Simulation summary

We ran r2SCAN on r2SCAN+rVV10 geometries on a surface Ga atom (bonded to 2 As, and to 2 F of the adsorbate; 0.5 Å below the adsorbate-free surface's top heavy atom) beside reacted ClF3 (split into Cl (on As), F (on As) and 2 × F (on Ga)) on pristine GaAs (110) facet (coverage 0.74 per nm²) (remark: other products may be lower) and found that its Bader charge on Ga in the ground state is 1.25 e and its Bader charge on Ga in the core-hole state, including the charge of the hole is 1.32 e.